formula, symmetry, case, theory, ΔE_sub [eV]
orthorhombic Ba2SiS4, Ama2, "germanium incorporated on the silicon sublattice, 1 in 4", r2SCAN+D3(BJ), 1.14